We ran rev-vdW-DF2 on one Ti atom replacing one Si atom 5.1 Å under the Si-terminated (011) face of PtSi (b < a < c setting) and found that its Δz of Ti from the topmost clean-surface atoms (positive outward) is -5.08 Å, its off-center displacement of Ti is 0.29 Å, its shortest d(Ti–Pt) is 2.50 Å, its shortest d(Ti–Si) is 2.86 Å, its net charge on titanium (Bader partitioning) is 1.46 e and its maximum atomic displacement d_max in the host is 0.40 Å.

When Ti in place of one Si atom 5.4 Å below the Sc-terminated ScSi(010) surface (axes c < a < b) is calculated with rev-vdW-DF2 (remark: run without spin, though it may be magnetic), the Δz of Ti from the topmost clean-surface atoms (positive outward) is -5.26 Å, the off-center displacement of Ti is 0.13 Å, the shortest d(Ti–Si) is 2.51 Å, the shortest d(Ti–Sc) is 2.81 Å, the net charge on titanium (Bader partitioning) is -0.25 e and the maximum atomic displacement d_max in the host is 0.18 Å.